Simulation summary

## LaSnSb3 (space group Pbcm)
r²SCAN+rVV10 results
per-atom electron population of the occupied La(5d) states: 2.2
occupied La 5d band center relative to the Fermi level: -2.78 eV
per-atom electron population of the occupied La(4f) states: 0.2
occupied La 4f band center relative to the Fermi level: -1.59 eV
per-atom electron population of the occupied Sn(5s) states: 1.8
occupied Sn 5s band center relative to the Fermi level: -6.48 eV

## La5Ge2Bi2 (space group Cmce)
r²SCAN+rVV10 results
per-atom electron population of the occupied La(5d) states: 2.0
per-atom electron population of the occupied La(4f) states: 0.1
occupied La 4f band center relative to the Fermi level: -1.51 eV
per-atom electron population of the occupied Ge(4s) states: 1.4
occupied Ge 4s band center relative to the Fermi level: -7.90 eV
per-atom electron population of the occupied Ge(4p) states: 2.9

## K2NaCo(NO2)6 (space group Fm-3)
r²SCAN+U results
per-atom electron population of the occupied K(3p) states: 6.0
mean energy of the filled potassium 3p states measured from the valence band edge: -11.68 eV
per-atom electron population of the occupied Co(3d) states: 7.5
mean energy of the filled cobalt 3d states measured from the valence band edge: -1.96 eV
per-atom electron population of the occupied N(2p) states: 2.6
mean energy of the filled nitrogen 2p states measured from the valence band edge: -7.12 eV

## ordered CoGa0.8Al0.2 (space group P4/mmm)
r2SCAN meta-GGA results
per-atom electron population of the occupied Al(3p) states: 2.3
occupied Al 3p band center relative to the Fermi level: -4.39 eV

## BaAg(SO4)2 (space group P-1)
r2SCAN meta-GGA results
per-atom electron population of the occupied O(2p) states: 4.9
mean energy of the filled oxygen 2p states measured from the valence band edge: -3.19 eV

## Cs2PdAs2 (space group Cmcm)
r²SCAN+rVV10 results
per-atom electron population of the occupied As(4p) states: 3.9
mean energy of the filled arsenic 4p states measured from the valence band edge: -2.24 eV

## YAg6Al4 (space group P-6m2)
r2SCAN meta-GGA results
per-atom electron population of the occupied Y(4d) states: 2.2
occupied Y 4d band center relative to the Fermi level: -1.77 eV
per-atom electron population of the occupied Ag(4d) states: 9.7
occupied Ag 4d band center relative to the Fermi level: -5.60 eV
per-atom electron population of the occupied Al(3p) states: 2.5
occupied Al 3p band center relative to the Fermi level: -3.26 eV

## BiSbO3 (space group C2/c)
r2SCAN meta-GGA results
per-atom electron population of the occupied Bi(6s) states: 1.8
mean energy of the filled bismuth 6s states measured from the valence band edge: -8.57 eV
per-atom electron population of the occupied Bi(6p) states: 1.3
mean energy of the filled bismuth 6p states measured from the valence band edge: -4.02 eV
per-atom electron population of the occupied Sb(5s) states: 1.5
mean energy of the filled antimony 5s states measured from the valence band edge: -6.31 eV

## Ag4Zn5Ga2 (space group P2/m)
r2SCAN meta-GGA results
per-atom electron population of the occupied Ag(4d) states: 9.8
occupied Ag 4d band center relative to the Fermi level: -5.47 eV
per-atom electron population of the occupied Zn(3d) states: 10
occupied Zn 3d band center relative to the Fermi level: -7.97 eV
per-atom electron population of the occupied Ga(4s) states: 1.3
occupied Ga 4s band center relative to the Fermi level: -6.78 eV

## BaPt5Au7 (space group Imm2)
r2SCAN meta-GGA results
per-atom electron population of the occupied Ba(5p) states: 6.0
occupied Ba 5p band center relative to the Fermi level: -12.97 eV
per-atom electron population of the occupied Pt(5d) states: 9.1
occupied Pt 5d band center relative to the Fermi level: -2.84 eV
per-atom electron population of the occupied Au(5d) states: 9.7
occupied Au 5d band center relative to the Fermi level: -4.06 eV

## C10H24AlNO (space group P-1)
r²SCAN+rVV10 results
per-atom electron population of the occupied N(2p) states: 3.0
mean energy of the filled nitrogen 2p states measured from the valence band edge: -4.75 eV
per-atom electron population of the occupied H(1s) states: 0.7
mean energy of the filled hydrogen 1s states measured from the valence band edge: -4.90 eV
per-atom electron population of the occupied Al(3p) states: 0.9
mean energy of the filled aluminum 3p states measured from the valence band edge: -3.18 eV

## La3Ru8P8 (space group P4/mmm)
r2SCAN meta-GGA results
per-atom electron population of the occupied La(5d) states: 2.0
occupied La 5d band center relative to the Fermi level: -3.26 eV
per-atom electron population of the occupied La(4f) states: 0.2
occupied La 4f band center relative to the Fermi level: -1.96 eV
per-atom electron population of the occupied Ru(4d) states: 7.4
occupied Ru 4d band center relative to the Fermi level: -3.15 eV

## TlUTeO6 (space group Imma)
r2SCAN meta-GGA results
per-atom electron population of the occupied O(2p) states: 4.8
mean energy of the filled oxygen 2p states measured from the valence band edge: -3.89 eV

## C32H32N6O2 (space group P-1)
r²SCAN+rVV10 results
per-atom electron population of the occupied C(2p) states: 2.8
mean energy of the filled carbon 2p states measured from the valence band edge: -5.70 eV
per-atom electron population of the occupied H(1s) states: 0.7
mean energy of the filled hydrogen 1s states measured from the valence band edge: -6.46 eV
per-atom electron population of the occupied O(2p) states: 4.7
mean energy of the filled oxygen 2p states measured from the valence band edge: -4.95 eV

## BiSc5Te4 (space group Immm)
r²SCAN+rVV10 results
per-atom electron population of the occupied Bi(6s) states: 1.7
occupied Bi 6s band center relative to the Fermi level: -11.70 eV
per-atom electron population of the occupied Bi(6p) states: 4.0
occupied Bi 6p band center relative to the Fermi level: -3.08 eV
per-atom electron population of the occupied Sc(3d) states: 2.0
occupied Sc 3d band center relative to the Fermi level: -2.78 eV

## Ti12AuGa3 (space group Pmmm)
r2SCAN meta-GGA results
per-atom electron population of the occupied Ti(3d) states: 3.0
occupied Ti 3d band center relative to the Fermi level: -1.25 eV
per-atom electron population of the occupied Au(5d) states: 9.4
occupied Au 5d band center relative to the Fermi level: -5.69 eV
per-atom electron population of the occupied Ga(4s) states: 1.2
occupied Ga 4s band center relative to the Fermi level: -7.00 eV

## Na3U2NpS6 (space group C2/m)
r2SCAN meta-GGA results
per-atom electron population of the occupied U(6d) states: 2.1
per-atom electron population of the occupied U(5f) states: 3.1
occupied U 5f band center relative to the Fermi level: -0.79 eV
per-atom electron population of the occupied Np(6d) states: 2.0
per-atom electron population of the occupied Np(5f) states: 4.1
occupied Np 5f band center relative to the Fermi level: -1.49 eV

## Pt15AgZn4 (space group P4/mmm)
r2SCAN meta-GGA results
per-atom electron population of the occupied Pt(5d) states: 9.0
occupied Pt 5d band center relative to the Fermi level: -3.31 eV
per-atom electron population of the occupied Ag(4d) states: 9.8
occupied Ag 4d band center relative to the Fermi level: -4.64 eV
per-atom electron population of the occupied Zn(3d) states: 10
occupied Zn 3d band center relative to the Fermi level: -7.18 eV

## C8H5N4NaO4 (space group P-1)
r²SCAN+rVV10 results
per-atom electron population of the occupied C(2p) states: 2.3
mean energy of the filled carbon 2p states measured from the valence band edge: -5.64 eV
per-atom electron population of the occupied O(2p) states: 4.8
mean energy of the filled oxygen 2p states measured from the valence band edge: -4.01 eV
per-atom electron population of the occupied N(2p) states: 3.6
mean energy of the filled nitrogen 2p states measured from the valence band edge: -3.83 eV

## BiPd2F8 (space group C2/m)
r²SCAN+rVV10 results
per-atom electron population of the occupied Bi(6s) states: 1.8
occupied Bi 6s band center relative to the Fermi level: -8.91 eV
per-atom electron population of the occupied Bi(6p) states: 0.9
occupied Bi 6p band center relative to the Fermi level: -6.23 eV
per-atom electron population of the occupied Pd(4d) states: 8.2
occupied Pd 4d band center relative to the Fermi level: -2.65 eV

## Ni4Pd5 (space group Immm)
r2SCAN meta-GGA results
per-atom electron population of the occupied Ni(3d) states: 8.7
occupied Ni 3d band center relative to the Fermi level: -2.21 eV
per-atom electron population of the occupied Pd(4d) states: 9.3
occupied Pd 4d band center relative to the Fermi level: -3.08 eV

## Sr3OSe2 (space group C2/c)
r²SCAN+rVV10 results
per-atom electron population of the occupied O(2p) states: 5.4
mean energy of the filled oxygen 2p states measured from the valence band edge: -1.28 eV
per-atom electron population of the occupied Se(4p) states: 5.4
mean energy of the filled selenium 4p states measured from the valence band edge: -0.99 eV

## ZrTi6Ge4 (space group R-3m)
r2SCAN meta-GGA results
per-atom electron population of the occupied Zr(4d) states: 3.1
occupied Zr 4d band center relative to the Fermi level: -1.94 eV
per-atom electron population of the occupied Ti(3d) states: 2.9
occupied Ti 3d band center relative to the Fermi level: -1.54 eV
per-atom electron population of the occupied Ge(4s) states: 1.4
occupied Ge 4s band center relative to the Fermi level: -9.01 eV

## Rb2CoRh2S4 (space group Fmmm)
r2SCAN meta-GGA results
per-atom electron population of the occupied S(3p) states: 4.6
mean energy of the filled sulfur 3p states measured from the valence band edge: -3.84 eV

## Na3InPu3Se8 (space group R-3m)
r²SCAN+rVV10 results
per-atom electron population of the occupied Se(4p) states: 4.6
occupied Se 4p band center relative to the Fermi level: -2.44 eV

## YAm2O6 (space group Immm)
r2SCAN meta-GGA results
per-atom electron population of the occupied Y(4d) states: 1.1
occupied Y 4d band center relative to the Fermi level: -3.55 eV
per-atom electron population of the occupied Am(6d) states: 1.3
occupied Am 6d band center relative to the Fermi level: -4.04 eV
per-atom electron population of the occupied Am(5f) states: 5.9
occupied Am 5f band center relative to the Fermi level: -1.54 eV

## Cm3AsS5Cl2 (space group Cc)
r2SCAN meta-GGA results
per-atom electron population of the occupied S(3p) states: 4.6
mean energy of the filled sulfur 3p states measured from the valence band edge: -2.07 eV
per-atom electron population of the occupied Cl(3p) states: 5.4
mean energy of the filled chlorine 3p states measured from the valence band edge: -2.89 eV

## Pb2PaBr8 (space group C2/m)
r²SCAN+rVV10 results
per-atom electron population of the occupied Pb(6s) states: 2.0
mean energy of the filled lead 6s states measured from the valence band edge: -8.28 eV
per-atom electron population of the occupied Pb(6p) states: 1.3
per-atom electron population of the occupied Pa(6d) states: 2.2
per-atom electron population of the occupied Pa(5f) states: 1.8
mean energy of the filled protactinium 5f states measured from the valence band edge: -1.26 eV

## NaFeBr4 (space group Pnma)
r²SCAN+U+rVV10 results
per-atom electron population of the occupied Fe(3d) states: 5.9
mean energy of the filled iron 3d states measured from the valence band edge: -5.30 eV
per-atom electron population of the occupied Br(4p) states: 5.5
mean energy of the filled bromine 4p states measured from the valence band edge: -1.31 eV

## V6InSi (space group Pm-3)
r2SCAN meta-GGA results
per-atom electron population of the occupied Si(3p) states: 3.2
occupied Si 3p band center relative to the Fermi level: -3.50 eV

## TaRh2 (space group I41/amd)
r2SCAN meta-GGA results
per-atom electron population of the occupied Ta(5d) states: 3.7
occupied Ta 5d band center relative to the Fermi level: -3.52 eV
per-atom electron population of the occupied Rh(4d) states: 8.2
occupied Rh 4d band center relative to the Fermi level: -3.39 eV

## La5V3O7S6 (space group Pmmn)
r2SCAN meta-GGA results
per-atom electron population of the occupied La(5d) states: 1.2
occupied La 5d band center relative to the Fermi level: -4.46 eV
per-atom electron population of the occupied La(4f) states: 0.2
occupied La 4f band center relative to the Fermi level: -3.51 eV
per-atom electron population of the occupied V(3d) states: 3.2
occupied V 3d band center relative to the Fermi level: -3.45 eV